## CaAg₂SnS₄ (I4̄2m)
PET-OMAD-S (machine-learned potential) results
enthalpy of formation: -0.69 eV/atom